At the transition-state theory on rev-vdW-DF2//r²SCAN+rVV10 level, MoO2Cl2 adsorbed on a full inhibitor layer of 1,3-diisopropylimidazol-2-ylidene (bound by IiPr → C9H15N2* + ½ H2; 1.7 per nm²) on pristine (100) surface of TiN (cell footprint 1.78 nm²) (remark: not checked against measurements; its electronic state is in doubt; with estimated vibrations) shows an Arrhenius activation energy of molecular desorption at 400 °C of 3.26 eV, a log10 of the molecular desorption rate constant in s⁻¹ at 250 °C of -12.3, a log10 of the molecular desorption rate constant in s⁻¹ at 400 °C of -5.3 and a log10 of the molecular desorption rate constant in s⁻¹ at 550 °C of -0.9. According to rev-vdW-DF2//r²SCAN+rVV10, the reaction Co(iPr-amd)2 → Co(iPr-amd)* + iPr-amd* (Co(iPr-amd)2 = bis(N,N'-diisopropylacetamidinato)cobalt) on bare Ru(0001) slab (cell footprint 1.57 nm²) (remark: r2SCAN+rVV10 missed its lab check on barriers; a higher saddle may lie on the way; crowded by its periodic images) has a ΔETS (vs. separated reactants) of -3.57 eV. At the HSE06-D3(BJ)//r²SCAN+rVV10 level, the reaction Mo(cht)(CO)3 → Mo(cht)(CO)2* + CO (Mo(cht)(CO)3 = tricarbonyl(cycloheptatriene)molybdenum) on amorphous WO₃ with 4.1 OH/nm² (model of the native oxide on W) (cell footprint 1.46 nm²) (remark: not checked against measurements; one patch of a glass that a learned potential made) shows an energy of the separated products relative to the separated reactants of 0.52 eV and a ΔE_rxn (separated reactants → separated products, surface annealed) of 0.28 eV. According to r²SCAN+rVV10, H2O adsorbed on a full inhibitor layer of benzenethiol (bound by PhSH → C6H5S* + ½ H2; 5.4 per nm²) on bare Cu(111) slab (cell footprint 1.48 nm²) (remark: includes a rearrangement of the surface) has a shortest O–Cu distance between the molecule and the surface (O in the molecule, Cu in the surface) of 2.13 Å, a shortest H–S distance between the molecule and the surface (H in the molecule, S in the surface) of 2.13 Å and a net Bader charge of the adsorbed molecule of -0.01 e. According to rev-vdW-DF2//r²SCAN+rVV10, Mo(CO)6 adsorbed on a full inhibitor layer of hexanethiol (bound by HexSH → C6H13S* + ½ H2; 5.9 per nm²) on bare Mo(110) slab (cell footprint 1.54 nm²) (remark: not checked against measurements) has an adsorption energy of the intact molecule, negative when bound of -0.31 eV. According to transition-state theory on rev-vdW-DF2//r²SCAN+rVV10, the reaction C3H9OSi* + H2O → C3H10OSi + OH* at a full inhibitor layer of (dimethylamino)trimethylsilane (bound by SiMe3(NMe2) + H* → SiC3H9* + C2H7N; 2.5 per nm²) on disordered RuO2 layer on Ru(0001), with 3.8 OH per nm² (a model of ruthenium's native oxide) (1.57 nm² cell, gas at 10 Pa) (remark: r2SCAN+rVV10 missed its lab check on layers' densities and losses; a higher saddle may lie on the way; a structure isn't fully relaxed; its electronic state is in doubt; one patch of a glass that a learned potential made; the loss may only thin the layer) has a log10(r_net / s⁻¹) per site at 150 °C, competing reactions neglected of -4.3, a log10(r_net / s⁻¹) per site at 250 °C, competing reactions neglected of -3.4, a log10(r_net / s⁻¹) per site at 350 °C, competing reactions neglected of -2.8 and a log10(r_net / s⁻¹) per site at 450 °C, competing reactions neglected of -2.4. At the transition-state theory on ωB97M-V//r²SCAN+rVV10 level, the reaction N-H* + HfCp(NMe2)3 → N-Hf(C5H5)(NMe2)2* + HNMe2 (HfCp(NMe2)3 = (cyclopentadienyl)tris(dimethylamido)hafnium) at a full inhibitor layer of octylphosphonic acid (bound by OctPO3H2 + NH2* → PC8H18O3* + NH3; 4.3 per nm²) on a-Si₃N₄ surface bearing 4.3 NH₂ groups and 4.3 NH groups per nm² (at a gas pressure of 10 Pa, in a 1.16 nm² simulation cell) (remark: not checked against measurements; from a constrained structure, not a true saddle; its edge-sharing tetrahedra may be unusually reactive; one patch of a glass that a learned potential made; other bonds change too; the final products' energy is unknown; the slab has a lower form; with estimated vibrations) shows a log10(r_net / s⁻¹) per site at 150 °C, competing reactions neglected of -160.4, a log10(r_net / s⁻¹) per site at 250 °C, competing reactions neglected of -130.5 and a log10(r_net / s⁻¹) per site at 350 °C, competing reactions neglected of -110.3. According to ωB97M-V//r²SCAN+rVV10, the reaction Hf(OtBu)4 → Hf(OtBu)3* + OtBu* (with one of the surface's OH pulled off it and onto the Hf in the product's settled form; Hf(OtBu)4 = tetrakis(tert-butoxo)hafnium) on a-InGaZnO₄ with a surface OH coverage of 6.9 per nm² (cell footprint 2.33 nm²) (remark: r2SCAN+rVV10 missed its lab check on barriers; a lower path may exist; includes a rearrangement of the surface; one patch of a glass that a learned potential made; the adsorbed molecule has a nearly broken bond; the slab has a lower form) has an activation energy Ea referenced to the adsorbed state of 1.66 eV. At the transition-state theory on HSE06-D3(BJ)//r²SCAN+rVV10 level, the reaction O-H* + Ru(EtCp)2 → O-Ru(EtCp)* + EtCpH (Ru(EtCp)2 = bis(ethylcyclopentadienyl)ruthenium) at a full inhibitor layer of tris(dimethylamino)(methyl)silane (bound by SiMe(NMe2)3 + H* → SiC5H15N2* + C2H7N; 1.4 per nm²), less one molecule per cell, on a-SiO₂ with a surface OH coverage of 4.1 per nm² (at a gas pressure of 10 Pa, in a 1.45 nm² simulation cell) (remark: not checked against measurements; one patch of a glass that a learned potential made; the slab has a lower form; with estimated vibrations) shows a log10(r_net / s⁻¹) per site at 250 °C, competing reactions neglected of -11.9 and a log10(r_net / s⁻¹) per site at 350 °C, competing reactions neglected of -9.9. At the optB88-vdW//r²SCAN+rVV10 level, the reaction Ru(tmm)(CO)3 → Ru(tmm)(CO)2* + CO* (Ru(tmm)(CO)3 = tricarbonyl(trimethylenemethane)ruthenium) at a full inhibitor layer of (dimethylamino)trimethylsilane (bound by SiMe3(NMe2) → SiC5H14N* + ½ H2; 1.9 per nm²) on bare Ir(111) slab (cell footprint 1.59 nm²) (remark: not checked against measurements; the inhibitors move aside, over an unknown barrier) shows an energy of the adsorbed products relative to the separated reactants of -0.84 eV. According to transition-state theory on r²SCAN+rVV10, the reaction O-H* + MoCl5 → O-MoCl4* + HCl at a full inhibitor layer of ethanol (bound by EtOH + OH* → C2H5O* + H2O; 4.5 per nm²), less one molecule per cell, on hydroxylated m-ZrO₂(-111) with 4.5 bridging OH/nm² (at a gas pressure of 10 Pa, in a 1.33 nm² simulation cell) (remark: not checked against measurements; with estimated vibrations) has an activation energy for reaction out of the adsorbed state from the Arrhenius equation at 400 °C of 0.27 eV, a log10 of the attempt frequency for reaction from the adsorbed state in s⁻¹ at 400 °C of 13.6, a log10 of the surface reaction rate constant relative to the adsorbed state, k in s⁻¹, T = 400 °C of 11.6, a log10 of the reverse rate constant in s⁻¹ at 400 °C of 8.2 and a log10 γ (γ = reaction probability per collision) at 400 °C of 0.0. According to rev-vdW-DF2//r²SCAN+rVV10, trichloro(cyclopentadienyl)hafnium adsorbed on a full inhibitor layer of acetylacetone (enol) (bound by Hacac + OH* → C5H7O2* + H2O; 3.3 per nm²) on a-HfO₂ with a surface OH coverage of 6.7 per nm² (cell footprint 1.19 nm²) (remark: not checked against measurements; one patch of a glass that a learned potential made) has an adsorption energy of the intact molecule, negative when bound of -0.51 eV. According to transition-state theory on optB88-vdW//r²SCAN+rVV10, the reaction [C6H6N]* + InMe3 → Me* + [C6H6N]InMe2 (InMe3 = trimethylindium) at a full inhibitor layer of aniline (bound by aniline + OH* → C6H6N* + H2O; 4.5 per nm²) on a-Al₂O₃ with a surface OH coverage of 7.2 per nm² (at a gas pressure of 10 Pa, in a 1.11 nm² simulation cell) (remark: not checked against measurements; one patch of a glass that a learned potential made; the slab has a lower form; with estimated vibrations) has a log10 of the surface reaction rate constant relative to the adsorbed state, k in s⁻¹, T = 250 °C of -11.3. At the transition-state theory on r²SCAN+rVV10 level, the reaction CH3S* → CH3* + S* at a full inhibitor layer of methanethiol (bound by MeSH → CH3S* + ½ H2; 8.1 per nm²) on bare W(110) slab (cell footprint 1.48 nm²) (remark: this method missed its lab check on layers' densities and losses; a higher saddle may lie on the way; other bonds change too; the products may lie far above their lowest places; with estimated vibrations) shows a log10 of the reverse rate constant in s⁻¹ at 250 °C of 6.5. At the optB88-vdW//r²SCAN+rVV10 level, the reaction Si-H* + PH2(tBu) → Si-PH(tBu)* + H2 (PH2(tBu) = (tert-butyl)phosphine) on Si₀.₅Ge₀.₅(100)(2×1) at 1 ML H coverage (one H on each dimer atom) (cell footprint 1.22 nm²) (remark: not checked against measurements; one random arrangement of the alloy; the gaseous product is hardly bound there) shows an energy of the adsorbed products relative to the separated reactants of -0.16 eV. At the transition-state theory on rev-vdW-DF2//r²SCAN+rVV10 level, the reaction [C4H9S]* + HfCl4 → Cl* + [C4H9S]HfCl3 at a full inhibitor layer of butanethiol (bound by BuSH + NH2* → C4H9S* + NH3; 3.4 per nm²), less one molecule per cell, on Si(100)-(2×1):NH₂,H (one pair per dimer, NH₂ confined to one side of the dimer row) (at a gas pressure of 10 Pa, in a 1.18 nm² simulation cell) (remark: not checked against measurements; the separated products may be too high; with estimated vibrations) shows an Arrhenius activation energy for product desorption into the gas phase at 250 °C of 1.20 eV and a common logarithm of k_des in s⁻¹ for the volatile product at 250 °C of 9.1.